When the (0 1 -1) face of Sc₃Ge₆SbTe₁₂ (P-1, no. 2) is calculated with r2SCAN+rVV10, the surface energy γ is 0.39 J m-2.

We ran r2SCAN on the (103) surface of MoSi (P4/nmm) and found that its surface energy γ is 2.60 J m-2.

When the (01-12) face of AgFeCO₆Se (R3, no. 146) is calculated with r2SCAN+U+rVV10 (remark: may be polar), the surface energy γ is 0.54 J m-2.

When the (20-21) face of langasite-type NbAl₃Ca₃Si₂O₁₄ is calculated with r2SCAN, the surface energy γ is 1.32 J m-2.

We ran r2SCAN+rVV10 on the (010) surface of SrSn2Se5 (Pbam) and found that its surface energy γ is 0.45 J m-2.

We ran r2SCAN+U+rVV10 on the (01-12) face of NiSiF₆ (R-3, no. 148) and found that its surface energy γ is 0.65 J m-2.

When the (10-1) surface of Cs14Ag7Bi6AuCl42 (P-1) is calculated with r2SCAN, the surface energy γ is 0.21 J m-2.

When the (0 0 1) face of Ti₃CsO₆ (Cm, no. 8) is calculated with r2SCAN (remark: may be polar), the surface energy γ is 0.32 J m-2.

We ran r2SCAN on the (100) surface of Ba4Zn4Ge19 (I-43m) and found that its surface energy γ is 0.79 J m-2.

When the (11-20) surface of Cu2InGaO4 (P-3m1) is calculated with r2SCAN, the surface energy γ is 0.86 J m-2.

When the (213) surface of Ta3Re4Al (I4/mmm) is calculated with r2SCAN, the surface energy γ is 3.47 J m-2.

We ran r2SCAN on the (110) surface of La2FeB10 (Pbam) and found that its surface energy γ is 2.54 J m-2.

We ran r2SCAN+rVV10 on the (1 0 5) face of In₃BiTe₄ (I4/mmm, no. 139) and found that its surface energy γ is 0.41 J m-2.

When the (0001) face of SnPd₂Sr (P6₃/mmc, no. 194) is calculated with r2SCAN, the surface energy γ is 0.87 J m-2.

When the (11-26) face of RbFeCO₆Se (R3, no. 146) is calculated with r2SCAN+U+rVV10, the surface energy γ is 0.52 J m-2.

When the (1 -1 0) face of CuC₁₂As₄N₁₂F₃₁ (P1, no. 1) is calculated with r2SCAN+rVV10 (remark: perhaps lowered by a distortion), the surface energy γ is 0.22 J m-2.